We ran r2SCAN+U shifted to the HSE06 gap on PaCr2SbO8 [No. 119] and found that its static refractive index n(0) is 2.50, its high-frequency dielectric constant ε∞ is 6.27, its refractive index at a wavelength of 589 nm is 2.76, its double refraction at long wavelengths is 0.308, its optical birefringence at 589 nm is 0.366 and its threshold energy for direct absorption of 1 per micrometer is 1.69 eV.

When CsLuSe2O8 [No. 147] is calculated with r2SCAN shifted to the HSE06 gap, the static refractive index n(0) is 1.63, the high-frequency dielectric constant ε∞ is 2.65, the refractive index at a wavelength of 589 nm is 1.64, the double refraction at long wavelengths is 0.014, the optical birefringence at 589 nm is 0.014 and the Abbe number is 56.

We ran r2SCAN shifted to the HSE06 gap on CeKF5 [No. 71] and found that its static refractive index n(0) is 1.41, its high-frequency dielectric constant ε∞ is 1.99, its refractive index at a wavelength of 589 nm is 1.42, its double refraction at long wavelengths is 0.077, its optical birefringence at 589 nm is 0.083 and its Abbe number is 45.

We ran r2SCAN+rVV10 shifted to the HSE06 gap on Ca4SbNSe [Cmcm] and found that its static refractive index n(0) is 2.56, its high-frequency dielectric constant ε∞ is 6.53, its refractive index at a wavelength of 589 nm is 2.88, its double refraction at long wavelengths is 0.057, its optical birefringence at 589 nm is 0.146 and its threshold energy for direct absorption of 1 per micrometer is 1.96 eV.

When KAc2NpO6(O2) [P2/m] is calculated with r2SCAN shifted to the HSE06 gap, the static refractive index n(0) is 2.04, the high-frequency dielectric constant ε∞ is 4.16, the refractive index at a wavelength of 589 nm is 2.14, the double refraction at long wavelengths is 0.078, the optical birefringence at 589 nm is 0.053 and the threshold energy for direct absorption of 1 per micrometer is 3.07 eV.

When ThTl2Se3 [No. 12] is calculated with r2SCAN+rVV10 shifted to the HSE06 gap, the static refractive index n(0) is 2.79, the high-frequency dielectric constant ε∞ is 7.77, the refractive index at a wavelength of 589 nm is 3.09, the double refraction at long wavelengths is 0.014, the optical birefringence at 589 nm is 0.042 and the threshold energy for direct absorption of 1 per micrometer is 2.62 eV.

When Li14P2O3N6 [P-3] is calculated with r2SCAN shifted to the HSE06 gap, the static refractive index n(0) is 1.84, the high-frequency dielectric constant ε∞ is 3.40, the refractive index at a wavelength of 589 nm is 1.88, the double refraction at long wavelengths is 0.084, the optical birefringence at 589 nm is 0.095 and the Abbe number is 35.

When Tl2Li2GeTe4 [No. 42] is calculated with r2SCAN+rVV10 shifted to the HSE06 gap, the static refractive index n(0) is 3.18, the high-frequency dielectric constant ε∞ is 10.1, the refractive index at a wavelength of 589 nm is 3.99, the double refraction at long wavelengths is 0.063, the optical birefringence at 589 nm is 0.215 and the threshold energy for direct absorption of 1 per micrometer is 1.49 eV.

We ran r2SCAN+rVV10 shifted to the HSE06 gap on ScMnBa2S5 [No. 36] and found that its static refractive index n(0) is 2.78, its high-frequency dielectric constant ε∞ is 7.74, its refractive index at a wavelength of 589 nm is 2.22, its double refraction at long wavelengths is 0.338, its optical birefringence at 589 nm is 0.660 and its threshold energy for direct absorption of 1 per micrometer is 1.07 eV.

We ran r2SCAN shifted to the HSE06 gap on TmTbS4 [No. 8] and found that its static refractive index n(0) is 2.46, its high-frequency dielectric constant ε∞ is 6.08, its refractive index at a wavelength of 589 nm is 2.60, its double refraction at long wavelengths is 0.357, its optical birefringence at 589 nm is 0.434 and its Abbe number is 13.

When Tl3CeBr6 [P21/c] is calculated with r2SCAN+U shifted to the HSE06 gap, the static refractive index n(0) is 1.85, the high-frequency dielectric constant ε∞ is 3.42, the refractive index at a wavelength of 589 nm is 1.89, the double refraction at long wavelengths is 0.044, the optical birefringence at 589 nm is 0.048 and the Abbe number is 34.

When γ-AlH3 is calculated with r2SCAN shifted to the HSE06 gap, the static refractive index n(0) is 1.88, the high-frequency dielectric constant ε∞ is 3.54, the refractive index at a wavelength of 589 nm is 1.93, the double refraction at long wavelengths is 0.051, the optical birefringence at 589 nm is 0.057 and the Abbe number is 25.

When Ag3Na2F8 [No. 2] is calculated with r2SCAN shifted to the HSE06 gap, the static refractive index n(0) is 1.62, the high-frequency dielectric constant ε∞ is 2.63, the refractive index at a wavelength of 589 nm is 1.69, the double refraction at long wavelengths is 0.191, the optical birefringence at 589 nm is 0.224 and the Abbe number is 8.9.

When C9H14CuF3O3S [No. 2] is calculated with r2SCAN+rVV10 shifted to the HSE06 gap, the static refractive index n(0) is 1.59, the high-frequency dielectric constant ε∞ is 2.54, the refractive index at a wavelength of 589 nm is 1.61, the double refraction at long wavelengths is 0.054, the optical birefringence at 589 nm is 0.062 and the Abbe number is 52.

We ran r2SCAN+rVV10 shifted to the HSE06 gap on SnPbBr4 [No. 10] and found that its static refractive index n(0) is 2.26, its high-frequency dielectric constant ε∞ is 5.09, its refractive index at a wavelength of 589 nm is 2.39, its double refraction at long wavelengths is 0.080, its optical birefringence at 589 nm is 0.089 and its Abbe number is 12.

When ordered RuAs0.5P1.5 [No. 6] is calculated with r2SCAN shifted to the HSE06 gap, the static refractive index n(0) is 3.98, the high-frequency dielectric constant ε∞ is 15.9, the refractive index at a wavelength of 589 nm is 4.95, the double refraction at long wavelengths is 0.410, the optical birefringence at 589 nm is 0.745 and the threshold energy for direct absorption of 1 per micrometer is 1.65 eV.

We ran r2SCAN+U shifted to the HSE06 gap on Sr6InCrB6O18 [No. 148] and found that its static refractive index n(0) is 1.74, its high-frequency dielectric constant ε∞ is 3.01, its refractive index at a wavelength of 589 nm is 1.75, its double refraction at long wavelengths is 0.020, its optical birefringence at 589 nm is 0.022 and its Abbe number is 60.

When ordered Rb1.5Na0.5ZnH4 [No. 164] is calculated with r2SCAN shifted to the HSE06 gap, the static refractive index n(0) is 1.71, the high-frequency dielectric constant ε∞ is 2.91, the refractive index at a wavelength of 589 nm is 1.75, the double refraction at long wavelengths is 0.006, the optical birefringence at 589 nm is 0.008 and the Abbe number is 25.

We ran r2SCAN shifted to the HSE06 gap on CrAu2FeS4 [No. 164] and found that its static refractive index n(0) is 3.19, its high-frequency dielectric constant ε∞ is 10.2, its refractive index at a wavelength of 589 nm is 3.75, its double refraction at long wavelengths is 0.102, its optical birefringence at 589 nm is 0.438 and its threshold energy for direct absorption of 1 per micrometer is 1.54 eV.

We ran r2SCAN+rVV10 shifted to the HSE06 gap on NpMg2Rb3S6 [No. 12] and found that its static refractive index n(0) is 2.23, its high-frequency dielectric constant ε∞ is 4.96, its refractive index at a wavelength of 589 nm is 2.44, its double refraction at long wavelengths is 0.135, its optical birefringence at 589 nm is 0.255 and its threshold energy for direct absorption of 1 per micrometer is 2.23 eV.

We ran r2SCAN shifted to the HSE06 gap on TiBaSiO5 [No. 15] and found that its static refractive index n(0) is 1.99, its high-frequency dielectric constant ε∞ is 3.95, its refractive index at a wavelength of 589 nm is 2.05, its double refraction at long wavelengths is 0.194, its optical birefringence at 589 nm is 0.223 and its Abbe number is 22.

We ran r2SCAN+rVV10 shifted to the HSE06 gap on AgCuIn2Te2Se2 [C2] and found that its static refractive index n(0) is 3.08, its high-frequency dielectric constant ε∞ is 9.50, its refractive index at a wavelength of 589 nm is 3.48, its double refraction at long wavelengths is 0.068, its optical birefringence at 589 nm is 0.121 and its threshold energy for direct absorption of 1 per micrometer is 0.83 eV.

We ran r2SCAN shifted to the HSE06 gap on Sr2OClF [No. 12] and found that its static refractive index n(0) is 1.64, its high-frequency dielectric constant ε∞ is 2.70, its refractive index at a wavelength of 589 nm is 1.67, its double refraction at long wavelengths is 0.045, its optical birefringence at 589 nm is 0.046 and its Abbe number is 44.

We ran r2SCAN+rVV10 shifted to the HSE06 gap on SrCsI3 [No. 63] and found that its static refractive index n(0) is 1.84, its high-frequency dielectric constant ε∞ is 3.37, its refractive index at a wavelength of 589 nm is 1.88, its double refraction at long wavelengths is 0.008, its optical birefringence at 589 nm is 0.009 and its Abbe number is 27.